Computed values

[HSE06] La2CuN3 in Immm: magnetic moment = 0.1 μB per atom
[SCAN+rVV10] ZnGa2S2TeSe in P1, No. 1: median energy of the optical transitions = 5.391 eV
[PBEsol] HfTiCSi in Pm, No. 6: formation energy = -0.8 eV per atom
[PET-MAD-S 1.6 (machine-learned potential)] Hf3Pd2Al3 in P-62m, No. 189: formation energy = -0.6 eV per atom
[r2SCAN] In2GaP3 in Immm, No. 71: formation energy = 0.0 eV per atom
[LDA (VWN)] GeSi2C2 in R3m, No. 160: density of states within about 0.2 eV of the Fermi level = 0.122 states/eV per atom
[r2SCAN] TiTaCr in Imma, No. 74: density of states within about 0.2 eV of the Fermi level = 0.883 states/eV per atom, shear modulus (Hill average) = 63.05 GPa, Young's modulus (Hill average) = 170.5 GPa, Poisson's ratio (Hill average) = 0.352, longitudinal speed of sound in a polycrystal = 5.200 km/s, transverse speed of sound in a polycrystal = 2.486 km/s
[PET-OMat-S (machine-learned potential)] LaLuSi2 in Amm2, No. 38 (remark: without LO-TO splitting): highest zone-center phonon = 317 cm⁻¹
[r2SCAN+D3(BJ)] ZrSe3 (zirconium triselenide) in P21/m, No. 11, (001) biaxial strain, ε = +3%: onset of strong absorption (10 per μm) = 1.918 eV, reflectance at 589 nm = 31.67 %, refractive index at 589 nm = 3.441, refractive index at 193 nm = 1.469, extinction coefficient at 193 nm = 2.133
[HSE06] MnFe5GeGa in Amm2, No. 38, +1.5% uniaxial deformation along [010], cell otherwise fixed (remark: doubtful): energy relative to the unstrained cell = 2.320 meV/atom, uniaxial stress, positive in tension = 3.421 GPa
[BLYP] Ti3NbRu3Co in P4mm, No. 99 (remark: doubtful: the run may have ended in a false, metastable or unconverged electronic or spin state): largest spin moment on one atom = 0.000 μB
[r2SCAN0] Bi3SbTe6 in R-3m, R-3m order with 17% unlike pairs: theoretical band gap = 1.4 eV
[r2SCAN] VIr2Co in Pmmn (remark: doubtful: it includes the strain energy of another functional's geometry): formation energy = -0.3 eV per atom
[HSE06] CaBi2S4 in I422, No. 97: theoretical smallest direct gap = 1.434 eV
[HSE06] MgZnPb2P4O16 in C2/m, No. 12, keeping the MgZnSn2P4O16 lattice: theoretical smallest direct gap = 2.941 eV
[PBE] BaCo6Ni3As5 in P63/mmc, No. 194: formation energy = -0.4 eV per atom
[MGGAC] Mn2FeSi in I4/mmm, No. 139: density of states within about 0.2 eV of the Fermi level = 0.914 states/eV per atom, spin polarisation near the Fermi level = -5.91 %, largest spin moment on one atom = 2.301 μB
[PBEsol] MgZnHg2SeTe3 in Aem2, No. 39: formation energy = -0.4 eV per atom
[r2SCAN+D3(BJ)] C6Cl4S4 in P21/c, No. 14: volume = 20 Å³ per atom
[r2SCAN+SOC] LaRhIn4Si2 in P4/mmm: formation energy = -0.4 eV per atom
[HISS] MnCo2In3 in P4/mmm (remark: doubtful: it relaxed to a cell whose proportions differ from the given one's by over 8%): volume = 19 Å³ per atom
[PET-OMAD-S (machine-learned potential)] Nb7Co6 μ phase, +2% uniaxial deformation along [1-100], cell otherwise fixed: energy relative to the unstrained cell = 5.011 meV/atom, uniaxial stress, positive in tension = 5.732 GPa
[r2SCAN] Ru2RhNi2Ga5 in R-3m: lattice constant a = 4.178 Å, lattice constant c = 25.72 Å, density = 9.882 g/cm³, mean distance to the nearest neighbour = 2.517 Å, shortest distance from Ga to its first shell of neighbours = 2.483 Å, longest distance from Ga to its first shell of neighbours = 2.992 Å
[PBEsol] RbRhS2 in R3m, on the lattice of CsRhS2: elastic constant C33 = 80.79 GPa, elastic constant C44 = 22.31 GPa, Poisson's ratio (Hill average) = 0.259, longitudinal speed of sound in a polycrystal = 4.450 km/s, transverse speed of sound in a polycrystal = 2.538 km/s, elastic Debye temperature = 301.2 K